Calculated properties

| Crystal | Symmetry | Method | 450 nm reflectance [%] | 550 nm reflectance [%] | 633 nm reflectance [%] | 650 nm reflectance [%] |
|---|---|---|---|---|---|---|
| Ta4Rh5Ir | P-1 | r²SCAN | 56 | 56 | 58 | 58 |
| Hf7Bi | I4/mmm | r²SCAN | 49 | 50 | 52 | 53 |
| MgPdAgGa | No. 216 | r²SCAN | 36 | 70 | 91 | 92 |
| NdS$_2$ | No. 129 | r²SCAN | 13 | 32 | 53 | 56 |
| PtBe$_{12}$ | No. 139 | r²SCAN | 43 | 43 | 46 | 47 |
| Ca$_2$AgGa | No. 38 | r²SCAN | 53 | 53 | 62 | 63 |
| YScAgIn | No. 216 | r²SCAN | 40 | 41 | 48 | 49 |
| ZnGa3Al2 | P-1 | r²SCAN | 89 | 86 | 82 | 82 |
| RhPt2Zn | P4/mmm | r²SCAN | 62 | 70 | 75 | 76 |
| Sc$_5$ZnAl$_4$ | No. 123 | r²SCAN | 54 | 59 | 60 | 60 |
| MgAg$_2$ | No. 63 | r²SCAN | 79 | 89 | 91 | 91 |
| Ca$_3$CrN$_3$ | No. 176 | r²SCAN | 23 | 32 | 28 | 27 |
| BaIrCu$_2$ | No. 160 | r²SCAN | 51 | 51 | 48 | 49 |
| Sr$_2$PdPt$_3$Si$_4$ | No. 115 | r²SCAN | 44 | 65 | 64 | 65 |
| NiZn$_5$ | No. 189 | r²SCAN | 67 | 54 | 44 | 47 |
| BaRhGa | No. 129 | r2SCAN+rVV10 | 54 | 46 | 48 | 50 |
| YMn4B | P6/mmm | r²SCAN | 49 | 49 | 52 | 52 |
| LiCaSnN | No. 107 | r²SCAN | 36 | 37 | 54 | 55 |
| BaAg$_6$In$_{12}$ | No. 166 | r²SCAN | 79 | 81 | 83 | 83 |
| Y$_2$Rh$_3$GaSi$_4$ | No. 115 | r²SCAN | 43 | 40 | 51 | 52 |
| inverse perovskite Yb$_3$SnO | - | r²SCAN | 42 | 38 | 38 | 39 |
| Ca$_2$LaSc | No. 99 | r²SCAN | 57 | 63 | 65 | 66 |
| La$_2$ZrIr$_3$Ge$_4$ | No. 115 | r²SCAN | 47 | 44 | 44 | 45 |
| La$_2$Co$_3$Si | No. 166 | r²SCAN | 53 | 57 | 57 | 56 |
| Sr$_2$Mg$_2$Ag$_{15}$ | No. 166 | r²SCAN | 83 | 87 | 89 | 89 |
| La3Ni2Ag2Si4 | Immm | r²SCAN | 40 | 43 | 40 | 40 |
| Ti2Rh4Zn3 | P-3m1 | r²SCAN | 53 | 54 | 53 | 53 |
| MnZn2 | I4/mmm | r²SCAN | 50 | 59 | 62 | 62 |
| Hf$_3$NiPd$_2$GaAl$_2$ | No. 38 | r²SCAN | 52 | 55 | 56 | 56 |
| V$_5$Mo$_4$Au | No. 123 | r²SCAN | 56 | 60 | 61 | 62 |
| Sc$_2$Pt$_3$Sn | No. 164 | r²SCAN | 33 | 48 | 57 | 59 |
| Bi$_8$Se$_3$ | No. 166 | r2SCAN+rVV10 | 66 | 61 | 58 | 57 |